Simulation summary

We ran PBEsol on zinc gallate spinel and found that its median optical transition energy is 9.365 eV.
When B$_{4}$BiAsSb$_{2}$ (Amm2, orthorhombic) (under biaxial strain of +1.6% in the (001) plane, other dimensions fixed) is calculated with PBEsol, the median optical transition energy is 4.344 eV, the strain energy per atom is 6.365 meV/atom and the mean in-plane stress (negative in compression) is 3.793 GPa.
We ran HSE06+BSE on Ge$_{2}$SeTe (Cm, monoclinic) and found that its median optical transition energy is 2.856 eV.
We ran TM on selenium (P$\bar{1}$, triclinic) (at p = 1 GPa) and found that its median optical transition energy is 3.139 eV.
We ran r2SCAN on Ruddlesden-Popper Ba2ZrO4 (I4/mmm) (+1% uniaxial strain along [001]) and found that its median optical transition energy is 8.800 eV, its strain energy per atom is 0.707 meV/atom and its uniaxial normal stress (compression negative) is 1.552 GPa.
When CdBa$_{3}$O$_{4}$ (Amm2, orthorhombic) (with the lattice vectors of Ba$_{3}$PbO$_{4}$) is calculated with r2SCAN, the median optical transition energy is 7.096 eV.
We ran PBEsol on Bi$_{2}$CaGeO$_{6}$ (R3, rhombohedral) (with the lattice vectors of CaBi$_{2}$NbO$_{6}$) and found that its median optical transition energy is 5.489 eV.
When InAl3As3P (Amm2) is calculated with HSE06+BSE, the median optical transition energy is 4.300 eV.
We ran rMS-RPBEl on TaLaSrBaO$_{6}$ (Cm, monoclinic) and found that its median optical transition energy is 8.272 eV.
We ran rev-vdW-DF2 on H4GeNCl3 (R3) (remark: doubtful: it relaxed to a cell whose proportions differ from the given one's by over 8%) and found that its median optical transition energy is 6.119 eV.
We ran TASK on B3 magnesium telluride (-3% [111] uniaxial strain) and found that its median optical transition energy is 7.184 eV.
We ran PBEsol on HfLa$_{2}$CaO$_{6}$ (P$\bar{6}$m2, hexagonal) and found that its median optical transition energy is 7.726 eV.
When Mg$_{2}$Ba$_{2}$SiGe (Pmc2$_{1}$, orthorhombic) is calculated with r2SCAN, the median optical transition energy is 1.989 eV.
When Cl4 Fr1 K2 Rb1 (No. 10) (with the lattice vectors of CsRbK2Cl4) is calculated with PBEsol, the median optical transition energy is 10.09 eV.
We ran SCAN on aluminum tetraoxycarbide (Cmc2$_{1}$, orthorhombic) (+1% [100] uniaxial strain) and found that its median optical transition energy is 9.747 eV, its strain energy per atom is 0.816 meV/atom and its uniaxial normal stress (compression negative) is 2.310 GPa.
When MgCu$_{2}$SiSSe$_{3}$ (Cm, monoclinic) is calculated with PBEsol, the median optical transition energy is 4.604 eV and the hole eff. mass (directional harmonic avg.) is 0.385 m_e.
We ran r2SCAN on chalcopyrite zinc tin phosphide (I$\bar{4}$2d, tetragonal) (+2% biaxial strain parallel to (001)) and found that its median optical transition energy is 4.213 eV, its strain energy per atom is 6.125 meV/atom and its mean in-plane stress (negative in compression) is 2.156 GPa.
We ran r2SCAN on SbTeBr (P3m1) and found that its median optical transition energy is 3.452 eV.
We ran HSE06+BSE on cadmium diarsenide (I4$_{1}$22, tetragonal) and found that its median optical transition energy is 3.278 eV.
When TiZrMg$_{2}$O$_{6}$ (R3, rhombohedral) (+2% biaxial strain parallel to (11$\bar{2}$0)) is calculated with r2SCAN, the median optical transition energy is 7.598 eV, the strain energy per atom is 7.675 meV/atom and the mean in-plane stress (negative in compression) is 5.806 GPa.
When HgSe (I-43m) is calculated with TASK, the median optical transition energy is 2.875 eV.
When WNbAgO$_{6}$ (P$\bar{4}$2$_{1}$m, tetragonal) is calculated with PBEsol, the median optical transition energy is 5.012 eV.
When RbBrI$_{6}$ (C2/m, monoclinic) (with the lattice vectors of CsBrI$_{6}$) is calculated with HSE06 (remark: doubtful), the median optical transition energy is 3.858 eV.
When yttrium sulfide (Fddd, orthorhombic) is calculated with mBEEF, the median optical transition energy is 6.525 eV.